Simulation summary

A neutral tantalum antisite on the niobium site in TiTa4NbC6 [P3m1, #156] (48-atom supercell, elemental reference states) was studied in r2SCAN+rVV10, where its formation energy equals -0.15 eV.
A neutral selenium vacancy defect (site 2 of 2) in Nb2WSe2Te4 [P3m1, #156] (36-atom supercell, elemental reference states) was studied in PET-OMAD-S (machine-learned potential) (remark: doubtful: it includes the strain energy of another functional's geometry), where its formation energy equals 3.69 eV.